Crystal; Symmetry; System; Theory; Remark; Enthalpy of formation [eV atom⁻¹]
GaNiFe2; I4/mmm, #139; -; DFT-PBEsol; -; -0.18
Co3Rh2; R-3m, #166; -; DFT-PBEsol; -; 0.09
CsK3Ac4Cl16; R-3m; -; PET-MAD-S 1.6 (machine-learned potential); -; -2.58
MgZn3Se2Te2; Cm; -; DFT-HSE06; doubtful: it includes the strain energy of another functional's geometry; -0.80
Ru2Sn3Pb; Fmm2; -; DFT-PBEsol; -; -0.07
Ag2B2SSe3; C2, #5; -; DFT-HSE06; -; -0.20
Pd8Pt3Mg2; P-1, #2; -; BEEF-vdW; doubtful: it includes the strain energy of another functional's geometry; -0.31
Pt3WRe2Hf6; Cmmm, #65; -; SCAN; doubtful: it includes the strain energy of another functional's geometry; -0.87
Sn4P5N3; R3, #146; -; MACE-MPA-0 (machine-learned potential); doubtful: it relaxed to a cell whose proportions differ from the given one's by over 8%; 0.18
Sn4InAl3Ba4H4; P3m1, #156; -; DFT-HSE06; -; -0.57
Zr3HfTi2GeSi2; Amm2; -; DFT-r2SCAN; -; -0.80
Ba2Ge2As3P; C2, #5; -; DFT-r2SCAN; -; -0.72
Mo2ZrHfSi2; Pmn2_1, #31; -; r2SCAN+SOC; doubtful: it includes the strain energy of another functional's geometry; -0.75
TiLi2F6; P-31m, #162; -; DFT-PBEsol; -; -3.26
YPSe4; P-1, #2; freestanding sheet, layer number N = 1; HSE06+D3(BJ); doubtful: it includes the strain energy of another functional's geometry; -0.89
SnLa2SrO6; P2_1/c, #14; -; N12; doubtful: it includes the strain energy of another functional's geometry; -2.70
BiSr4Te2Br; I4/mmm, #139; -; MACE-MPA-0+D3(BJ) (machine-learned potential); -; -1.64
YLaMg; I4mm, #107; -; DFT-HSE06; doubtful: it includes the strain energy of another functional's geometry; -0.08
Y4N2STe2; C2/m, #12; -; r2SCAN+D3(BJ); doubtful: it includes the strain energy of another functional's geometry; -2.02
InGeTe3; P2_1/m, #11; -; PET-OMAD-S (machine-learned potential); -; -0.11
Zn2Au4Ce; I4/mmm, #139; -; MACE-MPA-0 (machine-learned potential); -; -0.47
PtMo3Se4Te4; R3m, #160; -; DFT (LDA); doubtful: it includes the strain energy of another functional's geometry; -0.35
AuRuNb; Cmcm, #63; -; DFT-PBEsol; -; -0.16
CuSr2PAs; Cmc2_1, #36; -; DFT-r2SCAN; -; -0.97
CoTi3Zr3Se2; P-62m, #189; -; DFT (LDA); -; -0.84
InIrY4; F-43m, #216; -; DFT-PBEsol; -; -0.59
TlI3; Pnma; -; DFT-PBEsol; -; -0.55
AlYCO; R-3m, #166; -; DFT-HSE06; -; -1.78
V2CoS4; C2/m, #12; -; PET-OMat-S (machine-learned potential); -; -0.82
RuNb3Ta5; Imm2, #44; -; DFT-r2SCAN; -; -0.13
Sn4MnSe5; I4, #79; -; DFT-r2SCAN; -; -0.49
Sb6STe8; Cm; sheet, 1 layer; PET-OMAD-S+D3(BJ) (machine-learned potential); -; 0.00